DFT results

[r²SCAN] Y8NSe3S3 in R-3m, neutral interstitial N, 30 atoms per supercell: N(E) within ~0.4 eV of E_F = 0.384 states/eV per atom
[HSE06] Ge6SSe3Te2 in P1, Sb atom occupying a Te lattice site (site 2 of 2), site fraction 1/8: theoretical largest E_g near the Fermi energy = 0.489 eV, theoretical HOMO-LUMO energy gap ΔE_HL = 0.000 eV
[PBEsol] Rb2TeAt6 (101) surface in I4/m, 13.5 Å thin film: electron affinity χ = 4.3 eV
[PBEsol] Pd12Au3Bi in P4/mmm, neutral Au-on-Pd antisite (site 1 of 5), 32-atom cell: N(E) within ~0.4 eV of E_F = 1.042 states/eV per atom
[r2SCAN+D3(BJ)] tin monoarsenide in R3m, 2D form, 3 ML: average nearest-neighbor distance = 2.631 Å, thickness d from the bottommost to the topmost atom = 21.61 Å, average interlayer spacing = 8.168 Å
[HISS] Sr6Ga9Al13Zn2 in C2, middle pair: N(E) within ~0.4 eV of E_F = 0.188 states/eV per atom
[MGGAC] SrMg6Au4 in P-6m2, neutral O at an interstitial site, 33 atoms per supercell: N(E) within ~0.4 eV of E_F = 0.381 states/eV per atom
[r2SCAN+SOC] In7P2As2Sb3 in I-4m2, Bi atom occupying a Sb lattice site (site 1 of 2), site fraction 1/6: ΔE_sub = 0.5 eV
[r²SCAN] Sr3Au2Sn in P4/mmm, (101) surface, 10.8 Å film: N(E) within ~0.2 eV of E_F = 0.473 states/eV per atom
[r²SCAN] Na2YBiTe4 in P2/m: theoretical largest E_g near the Fermi energy = 1.729 eV, theoretical HOMO-LUMO energy gap ΔE_HL = 1.729 eV
[r²SCAN] Sr5N2SeS in Cm: CBM effective mass = 0.30 m_0
[BLYP] Ga3AlP3Sb in R3m, neutral Sb vacancy, vs. pure elements, 32 atoms/cell (remark: doubtful: it includes the strain energy of another functional's geometry): E_f = 0.5 eV
[BEEF-vdW] IrBi3O7 in Cmcm: N(E) within ~0.4 eV of E_F = 0.379 states/eV per atom
[HSE06] Sc6GeTe5 in C2/m: E_f = -1.3 eV per atom
[LDA] BaSe2S in P-421m, Ca atom occupying a Ba lattice site, site fraction 1/8 (remark: doubtful: it includes the strain energy of another functional's geometry): ΔE_sub = 0.8 eV
[HSE03] HfPt7 in C2/m, neutral N at an interstitial site, 32 atoms per supercell: N(E) within ~0.4 eV of E_F = 0.685 states/eV per atom